With r²SCAN with spin–orbit coupling, we obtain for mobile electrons in CuSnIrS4 (Imma) (remark: The undoped crystal's own electrons and holes change the coefficient by 10 μV/K or more up to 10¹⁸ per cm³ at 900 K, and the second set's often at heavier doping and lower temperature too. Those values hang on the gap, and on giving electrons and holes the same relaxation time. r2SCAN usually makes a gap too narrow. HSE06 gives these bands a gap of 1.54 eV) a Seebeck coefficient at 300 K (doping 1e+18 per cm³) of -401 μV/K, a Seebeck coefficient at 300 K (doping 1e+19 per cm³) of -211 μV/K, a Seebeck coefficient at 300 K (doping 1e+20 per cm³) of -72 μV/K and a Seebeck coefficient at 300 K (doping 1e+21 per cm³) of -46 μV/K.
With r²SCAN with spin–orbit coupling, we obtain for hole-type charge carriers in LaY2In3Te6 (C2/m) (remark: The undoped crystal's own electrons and holes change the coefficient by 10 μV/K or more up to 10¹⁸ per cm³ at 300 K, up to 10¹⁹ at 600 K and up to 10¹⁹ at 900 K, and the second set's often at heavier doping and lower temperature too. Those values hang on the gap, and on giving electrons and holes the same relaxation time. r2SCAN usually makes a gap too narrow. HSE06 gives these bands a gap of 0.28 eV) a highest power factor over relaxation time (300 K) of 1.7 ×10¹⁰ W/(m K² s), a highest power factor over relaxation time (600 K) of 4.4 ×10¹⁰ W/(m K² s) and a highest power factor over relaxation time (900 K) of 7.7 ×10¹⁰ W/(m K² s).